{"compound": "hexagonal Sc₃Hf₃MnTe₂", "space_group": "P6̄2m, #189", "method": "DFT-r2SCAN", "DOS at EF with SOC [per eV per atom]": 0.66}
{"compound": "MnGa2MoO8", "space_group": "Cmmm", "method": "r²SCAN+U", "total magnetic moment per atom [μB/atom]": 0.0}
{"compound": "YbNbO4", "space_group": "C2/c", "method": "r²SCAN shifted to the HSE06 gap", "n∞": 2.00, "high-frequency relative permittivity": 3.99, "index of refraction n for 589 nm light": 2.02, "birefringence Δn at long wavelengths": 0.080, "birefringence at a wavelength of 589 nm": 0.083, "V-number": 54}
{"compound": "orthorhombic Ti₂InAl", "space_group": "Pmmn, #59", "method": "DFT-r2SCAN", "site-averaged Ti spin moment (incl. induced contributions) [μB]": 0.96}